With DFT (PBEsol), we obtain for α-cristobalite SiO$_2$ (001) (P4$_1$2$_1$2, No. 92) (7.0 Å thick) a mean distance to the nearest neighbour of 1.594 Å, a distance between the film's outermost nuclei of 6.080 Å and a shortest distance between two atoms of 1.529 Å.
Calculations on chalcopyrite CuAlS$_2$ (110) (7.6 Å thick) with DFT (PBE) yield a mean distance to the nearest neighbour of 2.240 Å, a distance between the film's outermost nuclei of 6.398 Å and a shortest distance between two atoms of 2.174 Å.
Calculations on a free-standing 2D crystal of WMoTe$_4$ (Pmma, No. 51) (thickness of 2 layers) with rVV10 yield a mean distance to the nearest neighbour of 2.765 Å, a height between the outermost atoms of 10.78 Å and a mean spacing of the layers of 7.126 Å.
Calculations on a free-standing 2D crystal of In$_2$TeSe (Cm, No. 8) (layer count 1) with PBE+D3(BJ) yield a mean distance to the nearest neighbour of 2.726 Å, a height between the outermost atoms of 5.819 Å, a lattice constant a of 4.183 Å and a lattice constant b of 21.58 Å.
With DFT (PBEsol), we obtain for Ga$_2$AlP$_2$As (11$\bar{2}$0) (P3m1, No. 156) (3.9 Å thick) a mean distance to the nearest neighbour of 2.312 Å, a distance between the film's outermost nuclei of 2.597 Å and a shortest distance between two atoms of 2.285 Å.
Calculations on FeTeS (010) (P2$_1$/c, No. 14) (5.9 Å thick) with DFT (PBE) (remark: doubtful) yield a mean distance to the nearest neighbour of 2.272 Å, a distance between the film's outermost nuclei of 4.882 Å and a shortest distance between two atoms of 2.159 Å.
With DFT (PBEsol), we obtain for the (10-10) surface of MoC (P63/mmc) (5.0 Å film) a mean distance to the nearest neighbour of 2.091 Å, a distance between the film's outermost nuclei of 3.692 Å and a shortest distance between two atoms of 2.078 Å.
Calculations on the (110) face of tiemannite (HgSe) (15.5 Å thick) with DFT (PBE) yield a mean distance to the nearest neighbour of 2.664 Å, a distance between the film's outermost nuclei of 13.66 Å and a shortest distance between two atoms of 2.634 Å.
Calculations on IrPtSi$_2$ (100) (Pmn2$_1$, No. 31) (3.5 Å thick) with DFT (LDA) yield a mean distance to the nearest neighbour of 2.359 Å, a distance between the film's outermost nuclei of 2.436 Å and a shortest distance between two atoms of 2.359 Å.
With DFT (PBEsol), we obtain for PdNiSi$_2$ (010) (Pmc2$_1$, No. 26) (5.8 Å thick) a mean distance to the nearest neighbour of 2.326 Å, a distance between the film's outermost nuclei of 4.710 Å and a shortest distance between two atoms of 2.294 Å.
Calculations on Mg$_6$SiGe$_2$ (001) (Immm, No. 71) (13.5 Å thick) with DFT (PBEsol) yield a mean distance to the nearest neighbour of 2.721 Å, a distance between the film's outermost nuclei of 11.32 Å and a shortest distance between two atoms of 2.686 Å.
Calculations on the (11-20) surface of InAlS3 (R3c) (6.3 Å film) with DFT (PBEsol) yield a mean distance to the nearest neighbour of 2.336 Å, a distance between the film's outermost nuclei of 5.449 Å and a shortest distance between two atoms of 2.226 Å.
Calculations on a free-standing 2D crystal of NbOBrI (C2, No. 5) (layer count 1) with PBE+D3(BJ) yield a mean distance to the nearest neighbour of 2.292 Å, a height between the outermost atoms of 4.219 Å, a lattice constant a of 3.883 Å and a lattice constant b of 7.300 Å.
Calculations on the (001) surface of MnZnTe2 (Pnnm) (8.3 Å film) with DFT (LDA) yield a mean distance to the nearest neighbour of 2.683 Å, a distance between the film's outermost nuclei of 8.499 Å and a shortest distance between two atoms of 2.677 Å.
With DFT (r2SCAN), we obtain for TiTaNb$_2$C$_4$ (110) (P4mm, No. 99) (8.8 Å thick) a mean distance to the nearest neighbour of 2.116 Å, a distance between the film's outermost nuclei of 6.759 Å and a shortest distance between two atoms of 2.034 Å.
Calculations on Li$_2$ClI (11$\bar{2}$0) (R$\bar{3}$m, No. 166) (10.0 Å thick) with DFT (PBE) yield a mean distance to the nearest neighbour of 2.547 Å, a distance between the film's outermost nuclei of 8.727 Å and a shortest distance between two atoms of 2.429 Å.